DFT results

delafossite AgInO2, -3% biaxial strain in the (11-20) plane, other dimensions held by LDA -> hole mass (harmonic mean over directions) 0.735 m_e
magnesium bismuth telluride MgBi2Te4 (No. 166) by optB88-vdW -> hole mass (harmonic mean over directions) 0.171 m_e
Cs3K2AuBi2 intermetallic (No. 166), +5.4% shear strain between [0001] and [11-20] by r2SCAN -> hole mass (harmonic mean over directions) 0.898 m_e, energy relative to the unstrained cell 1.964 meV/atom, shear stress 0.267 GPa
sodium aluminum fluoride Na3AlF6 (No. 139), at 10 GPa by HSE06 (remark: doubtful) -> hole mass (harmonic mean over directions) 4.492 m_e
Al5Sb3Se3 (Pmm2), +2.4% uniaxial strain along [010], other dimensions held by HLE17 -> hole mass (harmonic mean over directions) 0.323 m_e
crystalline borazine (BNH2), at 0.5 GPa by r2SCAN+D3(BJ) -> hole mass (harmonic mean over directions) 5.367 m_e
CdZn4Se3Te2 (Cm) by PBEsol (remark: doubtful) -> hole mass (harmonic mean over directions) 0.190 m_e
24R-SiC by PBEsol -> hole mass (harmonic mean over directions) 0.618 m_e; vs experiment: SiC (6H, P63mc): hole mass 1 m_e (p-type, Hall measurements)
Hf2SnSSe5 (No. 156) by rev-vdW-DF2 -> hole mass (harmonic mean over directions) 0.276 m_e
MgHgZn2TeSe3 (Cc) by PBEsol -> hole mass (harmonic mean over directions) 0.174 m_e, energy relative to the Cm order with 67% unlike pairs -1.517 meV/atom
silver aluminum gallium sulfide Ag3AlGa2S6 (No. 159), +1.6% uniaxial strain along [11-20] by PBEsol (remark: doubtful) -> hole mass (harmonic mean over directions) 0.599 m_e
C4Br4S3 (P-1), at 2 GPa by r2SCAN+D3(BJ) -> hole mass (harmonic mean over directions) 2.572 m_e
ordered Ba0.5Sr0.5Se0.75Te0.25 (No. 139), at 6 GPa by r2SCAN (remark: doubtful) -> hole mass (harmonic mean over directions) 0.400 m_e
cadmium bismuth sulfide CdBi2S4 (No. 166) by LDA -> hole mass (harmonic mean over directions) 0.315 m_e, shear modulus (Hill average) 32.12 GPa, Young's modulus (Hill average) 82.39 GPa, elastic constant C11 120.1 GPa, elastic constant C12 47.75 GPa
YBrClI (No. 2), -1% uniaxial strain along [010] by r2SCAN+D3(BJ) (remark: doubtful) -> hole mass (harmonic mean over directions) 0.787 m_e
bismuth tungsten oxide Bi2WO6 (No. 41) by vdW-DF3-opt1 -> hole mass (harmonic mean over directions) 3.431 m_e
barium hafnium oxide Ba4Hf3O10 (No. 139) by r2SCAN (remark: doubtful) -> hole mass (harmonic mean over directions) 1.568 m_e
coesite (SiO2) by MVS -> hole mass (harmonic mean over directions) 3.461 m_e, median energy of the optical transitions 14.97 eV
thortveitite-type In2Ge2O7 (C2/m), +3% shear strain between [001] and [010] by PBEsol -> hole mass (harmonic mean over directions) 1.198 m_e, energy relative to the unstrained cell 2.280 meV/atom, shear stress 1.860 GPa
Cd6STe5 (No. 156) by LDA (remark: doubtful: the gap is so narrow that the bands may be inverted) -> hole mass (harmonic mean over directions) 0.128 m_e
ordered Cd0.5Hg0.5SiP2 (No. 82) by r2SCAN -> hole mass (harmonic mean over directions) 0.280 m_e
Ag2ZnSiSe2Te2 (C2) by HSE06 (remark: doubtful) -> hole mass (harmonic mean over directions) 0.317 m_e
mercury magnesium sulfide HgMg2S3 (No. 156) by HLE17 -> hole mass (harmonic mean over directions) 0.576 m_e
PbWO4 (I41/amd) by vdW-DF2 -> hole mass (harmonic mean over directions) 0.924 m_e, shear modulus (Hill average) 15.14 GPa, Young's modulus (Hill average) 42.02 GPa, elastic constant C11 107.7 GPa, elastic constant C12 26.61 GPa
Sn3Br4I2 (No. 164), -1% biaxial strain in the (0001) plane by LDA (remark: doubtful) -> hole mass (harmonic mean over directions) 1.310 m_e
C5H10N10O2 (No. 2), at 1 GPa by LDA (remark: doubtful) -> hole mass (harmonic mean over directions) 5.265 m_e
ordered Cd0.25Mg0.75S0.625Te0.375 (No. 156), +1% biaxial strain in the (0001) plane by TASK -> hole mass (harmonic mean over directions) 0.425 m_e
C6H4BBrO2 (C2/c), -2.25% biaxial strain in the (001) plane by rVV10 (remark: doubtful) -> hole mass (harmonic mean over directions) 3.002 m_e
Pb6STe5 (No. 12) by vdW-DF3-opt2 (remark: doubtful) -> hole mass (harmonic mean over directions) 0.173 m_e
ordered MgPbP1.5As0.5 (No. 5) by r2SCAN -> hole mass (harmonic mean over directions) 0.184 m_e, shear modulus (Hill average) 23.89 GPa, Young's modulus (Hill average) 62.21 GPa, Poisson's ratio (Hill average) 0.302, longitudinal speed of sound in a polycrystal 4.176 km/s
C8H6N2O2S4 (No. 2), at 0.5 GPa by r2SCAN+D3(BJ) -> hole mass (harmonic mean over directions) 0.727 m_e
MgSc2Se2S2 (No. 5) by LDA -> hole mass (harmonic mean over directions) 1.609 m_e